Calculations on CaCdIn(OH)S3 in R3m with HSE06+D3 yield a computed E$_g$ of 2.03 eV.

With r2SCAN, we obtain for CaOs$_6$Ru$_{45}$W$_4$ in P3m1 a net spin moment of 0.00 μB per atom.

With r2SCAN, we obtain for HgNa$_2$S$_2$ in Cmce a formation energy of -0.92 eV/atom.

With r2SCAN, we obtain for AgAu$_2$LiO$_6$Ti$_2$ in Ama2 an average volume per atom of 12.2 Å³ per atom.

Calculations on P substituting for S (P$_{S}$) in CuLiS$_3$Si in C222$_1$ with the study of a defect (r2SCAN, against HSE06's band edges) yield a defect formation enthalpy at mid-gap E$_F$ under the growth conditions most favourable to the defect of 1.01 eV.

With r2SCAN, we obtain for As$_4$S$_2$Sc$_5$ in C2/m an average volume per atom of 21.3 Å³ per atom.

Calculations on the (010) face of HO$_2$Tl in Cmc2$_1$ with r2SCAN+rVV10 yield an E$_{vac}$ − E$_{VBM}$ of 6.27 eV.

Calculations on the (001) face of In$_{12}$Mg$_2$PSn$_{10}$Te$_{23}$ in Imm2 with r2SCAN+rVV10 yield a surface energy σ of 0.41 J/m2.

With r2SCAN+rVV10, we obtain for CaHg$_4$K$_6$Se$_4$ in P-43m a ρ of 4.84 g/cm^3, a formation energy with respect to competing phases of 120 meV atom⁻¹ and a cohesion energy of 2.40 eV/atom.

Calculations on the (101) face of Cs$_2$FH$_5$RbY in I4mm with r2SCAN (remark: may be polar) yield a surface energy σ of 0.43 J/m2.

With r2SCAN, we obtain for Na$_3$NbO$_4$ in I-43m a bulk modulus of 72 GPa.

Calculations on MgPd$_7$Si$_2$ in I4/mmm with r2SCAN yield a formation energy of -0.64 eV/atom.